Computed values

Calculations on LaCo2 in P6/mmm with r²SCAN yield a quadrupole coupling size (Co) of 35.4 MHz and a highest NQR line (Co) of 7.59 MHz. Calculations on Ti₃NiIr₂ZnAl₂ in Amm2 with r²SCAN yield a quadrupole coupling size (Zn) of 11.6 MHz, a highest NQR line (Zn) of 3.39 MHz, a field gradient Vzz (Al) of 1.38 ×10²¹ V/m², a field gradient's asymmetry (Al) of 0.22, a quadrupole coupling size (Al) of 4.88 MHz and a highest NQR line (Al) of 1.45 MHz.